Q: What does rev-vdW-DF2 give for a two-dimensional crystal of GeSc₂SeTe₃ (-0.5% biaxial strain in its plane)?
A: The elastic strain energy is 0.446 meV atom⁻¹ and the average in-plane stress σ2D (+ tensile, − compressive) is -0.629 N/m.

Q: What does PBE give for InGaN₂ (P3m1, no. 156) (+4.5% shear strain between [11-20] and [1-100])?
A: The elastic strain energy is 6.088 meV atom⁻¹ and the shear stress σs is 3.111 GPa.

Task: estimate the PBE result for pyrite-type SnO2 (Pa-3) (-1% biaxial strain in the (111) plane).
Answer: elastic strain energy 2.895 meV atom⁻¹ and average in-plane stress (tensile positive) -3.782 GPa

Task: estimate the r²SCAN result for CdZn3S2Se2 (R3m) (-1.2% biaxial strain in the (11-20) plane).
Answer: elastic strain energy 2.422 meV atom⁻¹ and average in-plane stress (tensile positive) -1.440 GPa

Q: What does r²SCAN give for YGaAl₂N₄ (C2/m, no. 12) (+1% uniaxial strain along [100])?
A: The elastic strain energy is 1.283 meV atom⁻¹ and the stress along the uniaxial loading direction (positive for tension) is 4.112 GPa.

Task: estimate the PBEsol result for RbH₈InN₄ (P4/n, no. 85) (-0.75% biaxial strain in the (001) plane).
Answer: elastic strain energy 0.160 meV atom⁻¹ and average in-plane stress (tensile positive) -0.068 GPa

Q: What does PET-OMat-S (machine-learned potential) give for a two-dimensional crystal of CoO₂ (+3.2% uniaxial strain in its plane, at right angles to a shortest lattice vector)?
A: The elastic strain energy is 9.103 meV atom⁻¹ and the in-plane uniaxial stress (+ tensile, − compressive) is 3.868 N/m.

Q: What does PET-OMat-S (machine-learned potential) give for SnSi₁₁ (P4̄m2, no. 115) (+2% biaxial strain in the (001) plane)?
A: The elastic strain energy is 7.391 meV atom⁻¹ and the average in-plane stress (tensile positive) is 2.668 GPa.

Q: What does vdW-DF-cx give for layered LiCoO₂ (R3̄m, no. 166) (+0.5% uniaxial strain along [0001])?
A: The elastic strain energy is 0.130 meV atom⁻¹ and the stress along the uniaxial loading direction (positive for tension) is 1.027 GPa.

Task: estimate the PBE+D3 result for BiSb (P2₁/m, no. 11) (-3% uniaxial strain along [001]) (remark: doubtful).
Answer: elastic strain energy 7.896 meV atom⁻¹

Q: What does vdW-DF-C09 give for Sb₂S₃ (C2/m, no. 12) (+3% biaxial strain in the (001) plane)?
A: The elastic strain energy is 9.215 meV atom⁻¹ and the average in-plane stress (tensile positive) is 1.980 GPa.

Task: estimate the PBEsol result for β-Ga2O3 (C2/m) (+2% biaxial strain in the (100) plane, other dimensions held).
Answer: elastic strain energy 9.522 meV atom⁻¹ and average in-plane stress (tensile positive) 7.304 GPa

Task: estimate the PET-OMat-S (machine-learned potential) result for Sr₂NbTiO₆ (P4/mmm, no. 123) (+1% biaxial strain in the (001) plane, other dimensions held).
Answer: elastic strain energy 3.116 meV atom⁻¹ and average in-plane stress (tensile positive) 3.743 GPa

Task: estimate the r2SCAN+rVV10 result for PbSb₂Te₄ (R3̄m, no. 166) (+4.5% biaxial strain in the (0001) plane).
Answer: elastic strain energy 26.54 meV atom⁻¹ and average in-plane stress (tensile positive) 2.717 GPa

Q: What does PBEsol give for Ag₂HgSiO₄ (Pc, no. 7) (+1.6% uniaxial strain along [010])?
A: The elastic strain energy is 0.626 meV atom⁻¹ and the stress along the uniaxial loading direction (positive for tension) is 0.913 GPa.

Task: estimate the PET-OMAD-S (machine-learned potential) result for Sn (Imma) (-4.5% biaxial strain in the (001) plane, other dimensions held) (remark: doubtful).
Answer: elastic strain energy 52.77 meV atom⁻¹ and average in-plane stress (tensile positive) -7.906 GPa